{"compound": "Mo(NH3)F5* dissociation to MoF5* + NH3* on β-Mo2N(001) (Mo/N termination)", "method": "RPBE//rev-vdW-DF2", "remark": "the top lies below the separated reactants or products", "activation barrier from the adsorbed reactant [eV]": -0.30}
{"compound": "clean molybdenum (110) surface", "system": "inhibitor layer of hexafluoroacetylacetone (enol) (bound by Hhfac → C5HO2F6* + ½ H2), slab cell with a surface area of 1.54 nm²", "method": "RPBE//r²SCAN+rVV10", "remark": "r2SCAN+rVV10 missed its lab check on layers' densities and losses", "reaction energy per added molecule (from 0 to 0.7 per nm²) [eV]": -1.78, "reaction energy per added molecule (from 0.7 to 1.3 per nm²) [eV]": -1.64, "reaction energy per added molecule (from 1.3 to 2 per nm²) [eV]": -0.98, "reaction energy per added molecule (from 2 to 2.6 per nm²) [eV]": 0.37, "reaction energy per added molecule (from 2.6 to 3.3 per nm²) [eV]": 5.36}
{"compound": "gas-phase dissociation Ti(NH2)2(NMe2)2 → Ti(NH2)(NMe2)2 + NH2", "method": "B2GP-PLYP-D3(BJ)//ωB97X-D3(BJ)", "remark": "not checked against measurements", "bond dissociation energy at 0 K [eV]": 3.91}
{"compound": "gaseous Ta(NtBu)(NEt2)2⁺", "system": "singlet, rearranged, cation of: (tert-butylimido)bis(diethylamido)tantalum", "method": "ωB97X-D3(BJ)", "shortest Ta-N distance [Å]": 1.752}
{"compound": "one Sb atom on free-standing pristine hexagonal bilayer SiO2", "system": "where it lands", "method": "r²SCAN+rVV10", "Bader charge of Sb [e]": 0.04, "Hirshfeld moment of Sb [μB]": 2.86, "net spin moment [μB]": 3, "shortest Sb-O distance [Å]": 3.92, "shortest Sb-Si distance [Å]": 4.61}
{"compound": "chlorine-passivated Si(100)-2×1 surface with a single Cl on every dimer atom", "system": "C atom (in C2H6In; bonded to 3 H and In; one of 2 alike) of reacted InMe3 (split into C2H6ClIn (with Cl from the slab, with no bond to the surface) and CH3 (on Si)), surface coverage 0.85 nm⁻²", "method": "r²SCAN ΔSCF on r²SCAN+rVV10 geometries", "remark": "not checked against measurements; other products may be lower", "core-level C 1s binding-energy shift (relative to C bonded to 3 H and In in gaseous InMe3) [eV]": -0.23, "initial-state part of the C 1s shift (relative to C bonded to 3 H and In in gaseous InMe3) [eV]": 0.87, "final-state (screening) part of the C 1s shift (relative to C bonded to 3 H and In in gaseous InMe3) [eV]": -1.10}
{"compound": "4H-SiC", "system": "Be_Si, 4H structure, h site of the Si sublattice, defect charge -2, 1 × 10^20 defects per cm³, scattering by free carriers omitted", "method": "HSE06 (partly with r²SCAN force constants) + T-matrix and Boltzmann transport", "remark": "the same calculation in r2SCAN missed its lab check on dopants that give free carriers; the defect's scattering is probably a little low; the change in the bonds probably reaches beyond the atoms calculated", "lattice thermal conductivity at 300 K (perpendicular to c) [W/(m K)]": 387, "lattice thermal conductivity at 300 K (along c) [W/(m K)]": 324}
{"compound": "Mg-doped layered hexagonal ZnO (50% of cation sites, layers held flat)", "system": "ε_xx = ε_yy = +1% referred to the wurtzite phase's (0001) plane, one SQS realization, Zn24Mg24O48", "method": "r²SCAN+rVV10", "mean Bader charge of Zn [e]": 1.29, "mean Bader charge of Mg [e]": 1.74, "mean Bader charge of O [e]": -1.51}
{"compound": "adsorbed CH3NC(CH3)NCH2 on Co/Si-terminated CoSi(100)", "method": "rev-vdW-DF2", "remark": "this method missed its lab check on binding energies", "harmonic free energy of adsorption at 10 Pa (200 °C) [eV]": -1.59, "harmonic free energy of adsorption at 10 Pa (300 °C) [eV]": -1.28, "harmonic free energy of adsorption at 10 Pa (400 °C) [eV]": -0.98}
{"compound": "amorphous SiO2 with 4.1 OH/nm²", "system": "reaction [C4H9O3P]H* + HfCp(NMe2)3 → [C4H9O3P]Hf(C5H5)(NMe2)2* + HNMe2 (HfCp(NMe2)3 = (cyclopentadienyl)tris(dimethylamido)hafnium) at a full inhibitor layer of butylphosphonic acid (bound by BuPO3H2 + OH* → PC4H10O3* + H2O; 3.4 per nm²), less one molecule per cell,, 10 Pa gas pressure, 1.45 nm² cell", "method": "transition-state theory on HSE06-D3(BJ)//r²SCAN+rVV10", "remark": "not checked against measurements; an upper limit; one patch of a glass that a learned potential made; the slab has a lower form; with estimated vibrations", "log10 of the net rate per site in s⁻¹, ignoring competing reactions (150 °C)": 4.1, "log10 of the net rate per site in s⁻¹, ignoring competing reactions (250 °C)": 4.1, "log10 of the net rate per site in s⁻¹, ignoring competing reactions (350 °C)": 4.0}
{"compound": "the reaction C2H5* → C2H4* + H* on Al/Ni-terminated NiAl(110) precovered with 4.3 CN per nm²", "system": "0.94 nm² cell", "method": "rev-vdW-DF2", "remark": "this method missed its lab check on clean surfaces' barriers; the search may have missed a lower arrangement of the layer", "activation barrier from the adsorbed reactant [eV]": 0.78, "reverse activation barrier from the separately adsorbed products [eV]": 0.65, "energy of the transition state less that on the clean surface, both relative to the gas [eV]": -0.12}
{"compound": "amorphous InGaZnO4", "system": "O atom (bonded to 2 Ga and 1 Zn; 2.87 Å from the defect) at an O vacancy (charge 0; the missing O was bonded to 3 In and 1 Ga; nearest metals Ga at 1.4 Å, In at 1.9 Å, In at 2.2 Å, In at 2.6 Å and Ga at 3.4 Å)", "method": "HSE06 on r²SCAN geometries", "remark": "such values missed their lab check; a learned potential made the glass", "quadrupole coupling C_Q of ¹⁷O [MHz]": 5.91}
{"compound": "isolated system of one neutral neon atom and one neutral lanthanum atom", "system": "collision treated classically, repulsive wall only, lowest state found, as a function of relative translational energy", "method": "scalar-relativistic LDA", "remark": "not checked against measurements", "momentum-transfer cross section (at 100 eV) [Å²]": 3.44, "momentum-transfer cross section (at 300 eV) [Å²]": 2.07, "momentum-transfer cross section (at 1000 eV) [Å²]": 1.05, "momentum-transfer cross section (at 3000 eV) [Å²]": 0.495}
{"compound": "a-GaZnO (Ga:Zn = 1:1)", "system": "Zn atom (bonded to 4 O; 3.14 Å from the defect) at interstitial H (charge -1; as a hydroxyl; nearest metals Ga at 2.4 Å, Zn at 2.4 Å, Zn at 2.7 Å, Zn at 3.1 Å and Zn at 3.2 Å)", "method": "LAK on r²SCAN geometries", "remark": "such values missed their lab check; a learned potential made the glass; metals trap two of the electrons, and in HSE06 such forms are almost never as stable as charge +1; includes a lasting rearrangement of the glass", "quadrupole coupling C_Q of ⁶⁷Zn [MHz]": -18.1}
{"compound": "extra K atom in H-free amorphous silicon oxycarbide with 9% C", "system": "q = +1, mean over supercells", "method": "DD-PBE0 on r²SCAN geometries", "remark": "not checked against measurements; the glass is a bond-switching model; a lower path may be missing", "barrier to migrate 10 Å from its lowest site [eV]": 0.43}
{"compound": "a-In–Ga–Zn–O with cation ratio In:Ga:Zn = 1:1:4", "system": "O atom (bonded to 1 In and 3 Zn; 3.57 Å from the defect) at interstitial H (charge -1; as a hydroxyl; nearest metals In at 2.5 Å, Zn at 2.7 Å, Zn at 2.7 Å, Zn at 2.7 Å and Zn at 2.7 Å)", "method": "r²SCAN", "remark": "such values missed their lab check; a learned potential made the glass; metals trap two of the electrons, and in HSE06 such forms are almost never as stable as charge +1; includes a lasting rearrangement of the glass; the sign means little, as η is near 1", "quadrupole coupling C_Q of ¹⁷O [MHz]": -1.21, "field-gradient asymmetry η": 1}
{"compound": "gas-phase reaction SiCl3(NHiPr) → SiCl3 + NHiPr", "method": "a collision-limit estimate on r²SCAN-D4//PBE0-D3(BJ)", "remark": "not checked against measurements", "log10 of an upper bound on the high-pressure rate constant in s⁻¹ (200 °C)": -24.8, "log10 of an upper bound on the high-pressure rate constant in s⁻¹ (300 °C)": -16.9, "log10 of an upper bound on the high-pressure rate constant in s⁻¹ (400 °C)": -11.4}
{"compound": "alpha-Si3N4", "system": "Ag_Si, 6c Wyckoff site, 4 N neighbors, mean distance 1.74 Å", "method": "r²SCAN", "remark": "this charge state isn't settled", "distance from the Ag atom to its nearest neighbour, N (charge +1) [Å]": 1.96, "displacement of the Ag atom from the lattice site (charge +1) [Å]": 0.25, "distance from the Ag atom to its nearest neighbour, N (charge 0) [Å]": 1.99, "displacement of the Ag atom from the lattice site (charge 0) [Å]": 0.29, "distance from the Ag atom to its nearest neighbour, N (charge -1) [Å]": 1.99, "displacement of the Ag atom from the lattice site (charge -1) [Å]": 0.22}
{"compound": "orthorhombic Hf0.5Zr0.5O2 MIM capacitor with (111)-oriented TiN electrodes, 5.6 added O atoms per nm² and one N replaced by Cl", "system": "electrode site coordinated to 6 Ti, 0.9 Å in from interface 1, density per area 6.3×10¹³ cm⁻²", "method": "LAK", "remark": "one site in one model", "Bader charge of the Cl atom [e]": -0.92}
{"compound": "clean Ge(001)-2x1", "system": "reaction GeCl2(g) → GeCl2* (addition to dangling bonds; the Ge atom bridges the two sites) at neighbouring atoms of two dimers in one row (bare Ge and bare Ge), lateral cell area of 2.56 nm²", "method": "HSE06-D3(BJ)//r²SCAN+rVV10", "remark": "not checked against measurements", "reaction energy (from the separated reactants to the product) [eV]": -1.66}
{"compound": "alpha-GeSe", "space_group": "Pnma", "system": "Hf_Ge", "method": "r²SCAN+rVV10 with HSE06 band edges", "zero phonon line (hole capture at charge +1) [eV]": 0.77, "relaxation energy (hole capture at charge +1) [eV]": 0.17, "mean phonon energy (hole capture at charge +1) [meV]": 24, "classical barrier to nonradiative capture (hole capture at charge +1) [eV]": 0.53, "emission width at 300 K (hole capture at charge +1) [eV]": 0.23}
{"compound": "bare (010) surface of NiSi (space group Pnma, b < a and b < c)", "system": "Cl atom (in Cl3OW; bonded to W, and to Ni of the surface; one of 2 alike) of reacted WOCl4 (split into Cl3OW (on Ni and Si) and Cl (on Si)), surface coverage 0.89 nm⁻²", "method": "RPBE ΔSCF on r²SCAN+rVV10 geometries", "remark": "its lab check passed, but had no case like this; the thin slab distorts; the surface is metastable, as it has a lower form; other products may be lower", "core-level Cl 2p3/2 binding energy (from the Fermi level, calibrated to one measured line) [eV]": 198.46}
{"compound": "rutile SnO2", "system": "Ta_Sn, q = +1, defect density 1×10²⁰ cm⁻³, without phonon-carrier scattering, orientational average", "method": "PBEsol (partly with r²SCAN force constants) + T-matrix and Boltzmann transport", "remark": "the same calculation in r2SCAN missed its lab check on dopants that give free carriers; the defect's scattering is probably a little low", "reduction of the lattice thermal conductivity at 300 K [%]": 20, "added thermal resistivity at 300 K [m K/kW]": 6.7}
{"compound": "CH2NH adsorbed on Si-terminated TiSi2(111) (Strukturbericht C54)", "method": "r²SCAN+rVV10//rev-vdW-DF2", "remark": "the same calculation in rev-vdW-DF2 missed its lab check on binding energies", "harmonic free energy of adsorption at 10 Pa (200 °C) [eV]": -0.59, "harmonic free energy of adsorption at 10 Pa (300 °C) [eV]": -0.31, "harmonic free energy of adsorption at 10 Pa (400 °C) [eV]": -0.05}
{"compound": "gas-phase dissociative ionization e⁻ + SiH(NMe2) → Si(NMe2)⁺ + H + 2 e⁻", "method": "PBE0-D3(BJ)//ωB97X-D3(BJ)", "remark": "not checked against measurements", "thermochemical threshold energy at 0 K [eV]": 9.58}
{"compound": "dissociative electron attachment to gas-phase FeBr(CO) yielding Fe(CO)⁻ + Br", "method": "B2GP-PLYP-D3(BJ)//ωB97X-D3(BJ)", "remark": "not checked against measurements", "thermochemical threshold energy at 0 K [eV]": 3.65}
{"compound": "gas-phase bond cleavage in SiFCl3⁻ yielding SiFCl2 + Cl⁻", "method": "ωB97M-V//ωB97X-D3(BJ)", "remark": "not checked against measurements", "dissociation energy at 0 K [eV]": 1.85}
{"compound": "gaseous InEt2(hmds)⁻", "system": "doublet, anion of: (bis(trimethylsilyl)amido)diethylindium (INCA-1)", "method": "ωB97X-D3(BJ)", "In-C distance (center to ligand) [Å]": 2.221, "In-N distance [Å]": 2.212, "C-In-C angle [degrees]": 118, "C-In-N angle [degrees]": 104}
{"compound": "a-Al2O3 surface, F surface density 7.2 nm⁻²", "system": "reaction Al* + 3 F* + CO(g) → Al vacancy + AlF3(CO)(g) at a top Al atom (originally bonded to 2 O and 2 F), A = 1.11 nm² per surface cell", "method": "rev-vdW-DF2//r²SCAN+rVV10", "remark": "not checked against measurements; one patch of a glass that a learned potential made; the surface is metastable, as it has a lower form", "overall reaction energy per atom removed [eV]": 2.12}
{"compound": "Ru(0001) with a quarter monolayer of atomic oxygen adsorbed at hcp hollows in a (2×2) arrangement", "system": "Pt atom (bonded to 5 C, and to O of the surface) of intact adsorbed Pt(MeCp)Me3, surface coverage 0.99 nm⁻²", "method": "r²SCAN+rVV10", "remark": "partly dissociated, with a bond stretched by over 18%", "shortest bond length Pt-C [Å]": 2.04, "longest bond length Pt-C [Å]": 2.47, "bond length Pt-O (to the surface) [Å]": 2.27, "height above the adsorbate-free surface's top heavy atom [Å]": 1.7}
{"compound": "a free-standing (101) film of 6 cation layers cut from tetragonal (P42/nmc) HfO2", "system": "indexed on a 3.6 × 3.6 × 5.2 Å cell, bare, doped with 2 Gd for Hf and 1 O vacancy per 45 Å² cell, dopants in the outermost cation layer", "method": "r²SCAN+rVV10", "remark": "not checked against measurements; the doped film is only metastable; the k-mesh can miss a band edge; 4f levels left out", "ionisation energy (face near the dopants) [eV]": 6.93, "ionisation energy (far face) [eV]": 7.08, "electron affinity (face near the dopants) [eV]": 2.44, "electron affinity (far face) [eV]": 2.58, "computed band gap (counting any surface states) [eV]": 4.50}
{"compound": "Σ59 (7-13)[11-2] symmetric tilt grain boundary in fcc Al", "method": "LAK + Landauer transport", "remark": "the same calculation in r2SCAN missed its lab check", "specific resistance [fΩ m²]": 0.366, "mean electron reflection probability [%]": 33.9, "Landauer conductance per area [×10¹⁵ S/m²]": 0.9241}